RuO(C6H6)* → Ru(C6H6)* + O* on Ru(0001) | RPBE//rev-vdW-DF2 (remark: this method puts whole depositions too far uphill) | reaction energy for separately adsorbed reactants and products -1.18 eV